crystal  symmetry  system  theory  remark  Debye temperature derived from elastic moduli [K]
CsHSb2MoO9  P2_1/c  -  DFT-HSE06  doubtful: the cell isn't fully relaxed  244.8
La3Ru2Ge3  C2/m  on the lattice of La3Ru2Sn3  DFT-r2SCAN  -  221.6
Sc2SbS  R-3m  cell parameters taken from Sc2BiS  DFT-PBEsol  -  370.0
AlGaSc2N4  I-4  -  DFT-PBEsol  -  538.0
Sc3Mg5  Cmmm  -  DFT-HSE06  -  423.3
Li2CuCl3  I4/mmm  -  DFT-PBEsol  -  327.6
SnSi8C  R3m  -  DFT-r2SCAN  -  523.2
TaGa2SbO8  Cmmm  6 GPa  DFT-r2SCAN  -  600.5
Ni3Co3WTa  Amm2  -  DFT-PBEsol  -  460.4
MoHfTi2C4  C2/m  cell parameters taken from Ti2VMoC4  DFT-PBEsol  -  812.1
NaGaBi  C2/m  -  DFT-PBEsol  -  99.11
RhPdBaGe2  C2  -  MACE-MPA-0 (machine-learned potential)  -  218.7
Zn4SeSTe2  Aem2  -  DFT-PBEsol  -  259.2
ScSb  P6_3/mmc  -  DFT-r2SCAN  -  317.9
ScPdGa  Pnma  -  DFT-PBEsol  -  296.5
AgMo  R-3m  -  MACE-MPA-0 (machine-learned potential)  -  207.8
PdZr  P4/nmm  -  DFT-r2SCAN  -  297.0
Cu8Ag  R-3  -  PET-OMat-S (machine-learned potential)  -  299.4
CuCrV2  P4/mmm  -  HISS  -  459.1
Be2ZnS2Se  C222  -  DFT-PBEsol  -  489.2